DFT results

At the PBEsol level, N diffusion along the (11-23)[1-100] symmetric tilt grain boundary in hcp Ru (remark: the same calculation in r2SCAN missed its lab check) shows a segregation energy referenced to the solute's lowest-energy site in bulk Ru (negative values favor segregation) of -1.59 eV.